Calculated properties

DFT-PBEsol run on Fe-Co-Mn-Ni compound FeCoMnNi (space group #47) finished: mean atomic volume = 10.4 Å3/atom